At the PBEsol level, Cs3RbBr4 (Cmmm) (+3% uniaxial strain along [001]) (remark: without LO-TO splitting) shows a highest optical phonon frequency at Γ of 85 cm-1. According to PET-OMat-S (machine-learned potential), Sn4CdTe5 (I4/m) (remark: without LO-TO splitting) has a highest optical phonon frequency at Γ of 101 cm-1.